Compound, System, Method, Remark, Thermodynamic threshold (T = 0 K) [eV]
electron-impact ion-pair formation from gas-phase Al(OAc) giving Al⁺ + OAc⁻, -, B2GP-PLYP-D3(BJ)//ωB97X-D3(BJ), not checked against measurements, 8.03
gas-phase dissociative electron attachment e⁻ + ZrCl4(NCMe) → ZrCl3(NCMe)⁻ + Cl, NCMe: acetonitrile, r2SCAN-D4//ωB97X-D3(BJ), not checked against measurements, 2.78
"process e⁻ + AlCl₃(CO) → AlCl₃⁻ + CO (DEA, gas phase)", -, PBE0-D3(BJ)//ωB97X-D3(BJ), not checked against measurements, -0.89
the gas-phase dissociative ionization e⁻ + ZnMe(NEtMe) → ZnMe⁺ + NEtMe + 2 e⁻, -, PBE0-D3(BJ)//ωB97X-D3(BJ), not checked against measurements, 10.15
the gas-phase dissociative ionization e⁻ + CoCl(CO)2 → CoCl(CO) + CO⁺ + 2 e⁻, -, PBE0-D3(BJ)//ωB97X-D3(BJ), not checked against measurements, 14.97
the gas-phase dissociative ionization e⁻ + TaCl3(OiPr) → TaCl2(OiPr)⁺ + Cl + 2 e⁻, -, r2SCAN-D4//ωB97X-D3(BJ), not checked against measurements, 11.01
gas-phase dissociative electron attachment e⁻ + ScCl2(OiPr) → ScCl2 + OiPr⁻, -, r2SCAN-D4//ωB97X-D3(BJ), not checked against measurements, 3.41
electron-impact ion-pair formation from gas-phase MnBr(CO)₂ producing MnBr(CO)⁻ and CO⁺, -, r2SCAN-D4//ωB97X-D3(BJ), not checked against measurements, 13.18
electron-impact ion-pair formation from gas-phase Ir(SiH₃)(CO)₃ producing Ir(SiH₃)(CO)₂⁻ and CO⁺, -, r2SCAN-D4//ωB97X-D3(BJ), not checked against measurements, 13.70
the gas-phase dissociative electron attachment e⁻ + Se(SiMe3)F → Se(SiMe3) + F⁻, -, r2SCAN-D4//ωB97X-D3(BJ), not checked against measurements, 0.02
gas-phase reaction e + AsH(CF₃) → CF₃⁺ + AsH + 2e, -, ωB97M-V//ωB97X-D3(BJ), not checked against measurements, 11.49
the gas-phase dissociative electron attachment e⁻ + SiH2F → SiH2 + F⁻, -, B2GP-PLYP-D3(BJ)//ωB97X-D3(BJ), not checked against measurements, 2.08
gas-phase ion-pair formation e⁻ + ZnH(NEtMe) → Zn(NEtMe)⁺ + H⁻ + e⁻, -, B2GP-PLYP-D3(BJ)//ωB97X-D3(BJ), not checked against measurements, 10.07
dissociative electron capture by gaseous CoI₃ to give CoI₂ + I⁻, -, B2GP-PLYP-D3(BJ)//ωB97X-D3(BJ), not checked against measurements, -1.87
polar dissociation of an isolated WOCl molecule to WCl⁺ and O⁻ by electron impact, -, PBE0-D3(BJ)//ωB97X-D3(BJ), not checked against measurements, 13.95
gas-phase dissociative electron attachment e⁻ + TiF4(NMe3) → TiF3(NMe3) + F⁻, -, ωB97M-V//ωB97X-D3(BJ), not checked against measurements, 1.91